{"compound": "Mg2ZnCdTi2O8", "space_group": "#44", "method": "PBE0", "frequency of the lowest Γ-point optical mode (negative values denote imaginary frequencies) [cm^-1]": 41.58}
{"compound": "Mo2W3C5", "space_group": "Amm2", "method": "HSE06", "calculated VBM–CBM gap [eV]": 0.0}
{"compound": "PNO", "space_group": "#24", "method": "PBEsol", "calculated minimum direct band gap [eV]": 5.552}
{"compound": "NaLaTe2", "space_group": "#166", "method": "rev-vdW-DF2", "electron effective mass [m_0]": 0.50}
{"compound": "Pb4Se2STe", "space_group": "#8", "method": "vdW-DF3-opt2", "average volume per atom [Å³/atom]": 30}
{"compound": "Sc2GeTe4", "space_group": "#166", "method": "r2SCAN+D3(BJ)", "calculated VBM–CBM gap [eV]": 0.0}
{"compound": "Sr2CuZnO4", "space_group": "#123", "system": "+1% isotropic strain within the (001) plane", "method": "r2SCAN", "average volume per atom [Å³/atom]": 16}
{"compound": "MgBeGe2As4", "space_group": "#82", "method": "PBEsol", "remark": "without LO-TO splitting", "highest Γ-point phonon frequency [cm^-1]": 485}
{"compound": "BeZn3STe3", "space_group": "#160", "method": "optB88-vdW", "hole eff. mass (directional harmonic avg.) [m_0]": 0.226}
{"compound": "Pb2HgSnS4", "space_group": "#25", "method": "SCAN+rVV10", "electronic DOS in a window of about ±0.2 eV centered on the Fermi energy [states/eV per atom]": 0.111}
{"compound": "Ni8B3C", "space_group": "#89", "method": "r2SCAN", "frequency of the lowest Γ-point optical mode (negative values denote imaginary frequencies) [cm^-1]": -83.60}
{"compound": "InAl3Sb3As", "space_group": "R3m", "method": "r2SCAN", "calculated density [g/cm³]": 4.535, "mean nearest-neighbor separation [Å]": 2.618, "unit-cell edge length a [Å]": 4.347, "length of lattice vector c [Å]": 42.69, "avg. NN distance at the Sb site (4 neighbors) [Å]": 2.699}
{"compound": "LuTiSi", "space_group": "#129", "method": "HSE06", "formation enthalpy [eV atom⁻¹]": -0.7}
{"compound": "Sc4InAlN6", "space_group": "#12", "method": "r2SCAN+D3(BJ)+SOC", "average volume per atom [Å³/atom]": 11}
{"compound": "SrCa3Ge4", "space_group": "Cm", "method": "MACE-MPA-0 (machine-learned potential)", "average volume per atom [Å³/atom]": 26}
{"compound": "Ni2Co3Pd", "space_group": "P-6m2", "system": "-0.5% biaxial strain in the (11-20) plane", "method": "PBEsol", "average volume per atom [Å³/atom]": 11}
{"compound": "Ni3Ga", "space_group": "I4/mmm", "method": "PBEsol", "average volume per atom [Å³/atom]": 11}
{"compound": "KRhSe2", "space_group": "R-3m", "method": "rev-vdW-DF2", "formation enthalpy [eV atom⁻¹]": -0.7}
{"compound": "Sr2CaO2ClBr", "space_group": "I4mm", "method": "r2SCAN", "static ε_r": 25}
{"compound": "Ba2SSe", "space_group": "#166", "method": "r2SCAN", "average volume per atom [Å³/atom]": 35}
{"compound": "Na2Ag2Br3I", "space_group": "#5", "method": "PET-OMat-S (machine-learned potential)", "aggregate shear-wave velocity V_S [km s⁻¹]": 0.940, "θ_D from the mean sound velocity [K]": 96.76}
{"compound": "HfTiIn", "space_group": "#129", "method": "PBEsol", "remark": "without LO-TO splitting", "highest Γ-point phonon frequency [cm^-1]": 204}
{"compound": "LaCu2Zn2", "space_group": "#139", "method": "HSE06", "frequency of the lowest Γ-point optical mode (negative values denote imaginary frequencies) [cm^-1]": 94.65}
{"compound": "WIn2AsO8", "space_group": "#65", "method": "PBEsol", "θ_D from the mean sound velocity [K]": 483.8}
{"compound": "Ca3WO6", "space_group": "P21/c", "system": "-1.2% biaxial strain in the (100) plane", "method": "HSE06", "frequency of the lowest Γ-point optical mode (negative values denote imaginary frequencies) [cm^-1]": 77.25}
{"compound": "Ba4SbBiO", "space_group": "#107", "method": "SevenNet-0 (machine-learned potential)", "single-crystal elastic constant C44 [GPa]": 11.20, "Poisson's ratio (Hill)": 0.328, "longitudinal wave speed c_L in a polycrystal [km s⁻¹]": 2.907, "aggregate shear-wave velocity V_S [km s⁻¹]": 1.472, "θ_D from the mean sound velocity [K]": 145.8}
{"compound": "SnPbGe7Si", "space_group": "#8", "method": "BLYP", "calculated VBM–CBM gap [eV]": 0.0}
{"compound": "ScInPbBr6", "space_group": "#149", "method": "HSE06", "calculated VBM–CBM gap [eV]": 3.7}
{"compound": "In2Ga3As4Sb", "space_group": "#160", "system": "+2% biaxial strain parallel to (0001), zero out-of-plane strain", "method": "PET-OMAD-S (machine-learned potential)", "E_strained − E_unstrained [meV per atom]": 7.496, "average of the two in-plane principal stresses (tension taken as positive) [GPa]": 2.203}
{"compound": "SrZrN2", "space_group": "P4/nmm", "system": "on the lattice of SrTiN2", "method": "r2SCAN", "remark": "without LO-TO splitting", "highest Γ-point phonon frequency [cm^-1]": 872}
{"compound": "TaW2Mo", "space_group": "C2/m", "method": "EAM (force field)", "average volume per atom [Å³/atom]": 16}
{"compound": "MoSi", "space_group": "#129", "method": "r2SCAN", "average volume per atom [Å³/atom]": 14}